ZnBe₂Se₃ (space group Cmc2₁) / r2SCAN+rVV10 / formation energy: -0.9 eV atom⁻¹
Co₅Al₂Te₃ (space group P3̄m1) / r2SCAN+rVV10 / formation energy: -0.2 eV atom⁻¹
Mg₃O₂S (space group Immm) / r2SCAN+rVV10 / formation energy: -2.5 eV atom⁻¹
TiCrIr₂ (space group I4/mmm) / r2SCAN / formation energy: -0.6 eV atom⁻¹